Calculated properties

We ran optB88-vdW on VNb2 in I4/mmm, tetragonal and found that its near-Fermi-level density of states (DOS, window half-width ≈ 0.2 eV) is 1.619 states/eV per atom and its mean carrier speed at the Fermi energy is 3.831 10⁵ m/s.